compound & space group & case & method & remark & result \\
\hline
Cl-covered Si(110) & - & reaction PH3(g) + Cl* → PH2* + HCl(g) (exchange with a surface group; the two bonds swap partners) at a surface Si atom, slab model with a 1.25 nm² lateral cell & ωB97M-V//r²SCAN+rVV10 & not checked against measurements; includes the strain of a crowded layer & adsorption energy prior to reaction, negative for binding -0.20 eV; overall reaction energy, from separated reactants to separated products 0.48 eV; reaction energy from separated reactants to adsorbed products, before desorption 0.31 eV; energy needed to release the adsorbed product into the gas phase 0.16 eV \\
MgCl2(10-14) facet & - & top Mg atom (originally bonded to 5 Cl) carrying 2 NH2 (the surface has 2 Cl fewer), periodic surface cell, 1.56 nm² in area & r²SCAN+rVV10 & - & Bader charge q of the magnesium atom 1.73 e; sum of the Bader charges of the ligands -1.65 e; outward displacement of the Mg atom -0.07 Å; shortest magnesium–surface bond length 2.45 Å; remaining surface coordination of the Mg atom, ligands excluded 3 \\
gaseous Rh(SiH3)(CO)2 & - & name: dicarbonyl(silyl)rhodium & ωB97M-V without VV10//ωB97X-D3(BJ) & not checked against measurements & static isotropic electronic polarizability α_iso 14.4 Å3 \\
amorphous In-Ga-Zn oxide (In:Ga:Zn = 1:2:1) & - & O atom (neighbours Zn at 1.90 Å (which has 4 O), Ga at 1.98 Å (5 O), In at 2.16 Å (5 O), In at 2.26 Å (5 O); 2.76 Å from the defect) at an O vacancy holding one H (charge -1; as H on metal; the missing O was bonded to 2 In and 1 Ga; nearest metals Ga at 1.6 Å, In at 1.9 Å, In at 2.3 Å, In at 3.2 Å and Zn at 3.3 Å) & HSE06 on r²SCAN geometries & such values missed their lab check; a learned potential made the glass; metals trap two of the electrons, and in HSE06 such forms are almost never as stable as charge +1 & NQCC C_Q for ¹⁷O -2.05 MHz; quadrupolar asymmetry 0.49 \\
LaNiAsO & P4/nmm, tetragonal & geometry optimized at the r²SCAN level & r²SCAN + Boltzmann transport with a constant relaxation time & this method missed its lab check on Hall coefficients for a constant mean free path; the mean Hall coefficient's sign depends on the scattering that is assumed; so anisotropic that a polycrystal's value can lie far from the mean; numerically unsure, as it hardly conducts in one direction & initial slope dρ_H/dB of the ordinary Hall resistivity for B ∥ a at 295 K (negative if electron-like) -3.40 ×10⁻¹⁰ m³/C; low-field ordinary Hall coeff. (295 K, B ∥ c, n-type negative) -1.17 ×10⁻¹⁰ m³/C; 295 K ordinary Hall coeff. (low field, avg. over directions, − for electrons, + for holes) -2.66 ×10⁻¹⁰ m³/C \\
gas-phase dissociative electron attachment e⁻ + SnF(dmamp) → SnF + dmamp⁻ & - & dmamp: 1-dimethylamino-2-methyl-2-propoxo & PBE0-D3(BJ)//ωB97X-D3(BJ) & not checked against measurements & thermodynamic energy threshold E_thr at 0 K 2.35 eV \\
clean Cu(111) & - & reaction FC6H4NH2 → C6H5FN* + H* (by N-H scission), 0.88 nm² of surface per supercell & optB88-vdW//r²SCAN+rVV10 & not checked against measurements & energy change from isolated reactants to adsorbed products, surface annealed -0.32 eV \\
decomposition of TiBr4* to TiBr3* + Br* over silicon-terminated C54 TiSi2(111) with additional preadsorbed silicon (8.8 atoms/nm²) & - & slab area 1.36 × 10⁻¹⁴ cm² per cell & harmonic transition-state theory on r²SCAN+rVV10//rev-vdW-DF2 & the same calculation in rev-vdW-DF2 missed its lab check on clean surfaces' barriers; may be too fast, as any rise to the separated fragments isn't counted & base-10 logarithm of the forward reaction rate constant in s⁻¹ at 200 °C 9.5; base-10 logarithm of the forward reaction rate constant in s⁻¹ at 300 °C 10.0; base-10 logarithm of the forward reaction rate constant in s⁻¹ at 400 °C 10.4; log10 γ at 300 °C, γ = reaction probability per gas-surface collision -1.1 \\
tetragonal (P42/nmc) HfO2 doped with 50 at.% Zr (cation basis) & - & no applied stress, one SQS realization with cell contents Hf16Zr16O64 & hybrid DFT (HSE06) & not checked against measurements & one third of the trace of the optical dielectric tensor 4.60 \\
aluminum nitride & - & Zn interstitial (Zn_{i}), q = +2 & r²SCAN + T-matrix & not checked against measurements; the defect's scattering is probably a little low; a weak resonance can come from the cell's size & resonant frequency of phonon–defect scattering 2.9 THz \\
bimolecular gas-phase insertion step SiH2 + Al(CH3)2Cl → Al(SiH2Cl)(CH3)2 & - & - & transition-state theory with Eckart tunneling on PBE0-D3(BJ)//ωB97X-D3(BJ) & the same calculation in ωB97M-V missed its lab check on rates; in ωB97M-V at 300 °C it's limited by collisions, so only an upper bound; overstated, as the saddle lies below the reactants; may be far slower at low pressure & log10 of the high-pressure-limit rate constant (cm³ molecule⁻¹ s⁻¹) at 100 °C -9.3; log10 of the high-pressure-limit rate constant (cm³ molecule⁻¹ s⁻¹) at 200 °C -9.3; log10 of the high-pressure-limit rate constant (cm³ molecule⁻¹ s⁻¹) at 300 °C -9.2; log10 of the high-pressure-limit rate constant (cm³ molecule⁻¹ s⁻¹) at 400 °C -9.2 \\
amorphous In-Ga-Zn-O (In:Ga:Zn = 10:1:1) & - & H atom (of a hydroxyl; nearest O at 0.969 and 2.30 Å; its O has In at 2.15 Å (which has 6 O), In at 2.27 Å (5 O), In at 2.48 Å (6 O)) at interstitial H (charge -1; as a hydroxyl; nearest metals In at 2.6 Å, Ga at 2.7 Å, In at 2.7 Å, In at 2.7 Å and In at 2.8 Å) & LAK on r²SCAN geometries & such values missed their lab check, which had only other elements; a learned potential made the glass; it may ionize in a larger cell; metals trap two of the electrons, and in HSE06 such forms are almost never as stable as charge +1 & ²H quadrupole coupling C_Q (eQV_zz/h) 0.291 MHz; quadrupolar asymmetry 0.06 \\
Cu2O(100) model of the Cu native oxide, with 5.6 bridging OH sites per nm² & - & reaction [C2H5O]* + MoCl5 → Cl* + [C2H5O]MoCl4 at a full inhibitor layer of ethanol (bound by EtOH + OH* → C2H5O* + H2O; 5.6 per nm²), in-plane cell area 1.43 nm², pressure of the gas 10 Pa & transition-state theory on HSE06-D3(BJ)//r²SCAN+rVV10 & not checked against measurements; from a constrained structure, not a true saddle; its electronic state is in doubt; other bonds change too; the adsorbed precursor is ionized, so this holds only at about one per cell; with estimated vibrations & base-10 logarithm of the per-site net rate in s⁻¹ at 250 °C, assuming no competing reactions 2.0; base-10 logarithm of the per-site net rate in s⁻¹ at 400 °C, assuming no competing reactions 1.6; base-10 logarithm of the per-site net rate in s⁻¹ at 550 °C, assuming no competing reactions 1.4 \\
clean Mo(110) & - & reaction MoCl5 → MoCl4* + Cl* at a full inhibitor layer of methanethiol (bound by MeSH → CH3S* + ½ H2; 7.8 per nm²), 1.54 nm² of surface per supercell & rev-vdW-DF2//r²SCAN+rVV10 & not checked against measurements; a product has no bond to the surface, and might desorb & reaction energy to the adsorbed products, relative to the separated reactants -0.95 eV \\
aqueous cleavage of the Si-N bond of Si(NH2)2F-NHSiH3 (a cluster model of silicon nitride) by NH2OH (by its O) & - & with 3 extra explicit water molecules and 1 M etchant, via an associative route & r²SCAN-D4/SMD//B3LYP-D4 & this method missed its lab check & Gibbs free energy of association of the separated reactants into the reactant complex at 25 °C 18.5 kJ/mol; ΔG_TS1 relative to the sum of the isolated reactants (Si–O bond making, T = 25 °C) 38.2 kJ/mol; relative Gibbs energy of intermediate 1 (adduct, 25 °C, separated reactants = 0) 22.1 kJ/mol; Gibbs free energy of the second transition state (H transfer) relative to the separated reactants at 25 °C 16.9 kJ/mol; second-intermediate free energy referenced to the free reactants (adduct, 25 °C) 19.9 kJ/mol; Gibbs free energy change for forming the third intermediate (adduct) from the isolated reactants at 25 °C -29.2 kJ/mol \\
BaPd2Sb2 & I4/mmm, tetragonal & geometry optimized at the r²SCAN level & HSE06 + Boltzmann transport with a constant mean free path & the same calculation in r2SCAN missed its lab check; without dispersion, so weakly bound layers or chains may lie too far apart & initial slope dρ_H/dB of the ordinary Hall resistivity for B ∥ a at 295 K (negative if electron-like) 0.955 ×10⁻¹⁰ m³/C; low-field ordinary Hall coeff. (295 K, B ∥ c, n-type negative) -0.638 ×10⁻¹⁰ m³/C; 295 K ordinary Hall coeff. (low field, avg. over directions, − for electrons, + for holes) 0.424 ×10⁻¹⁰ m³/C \\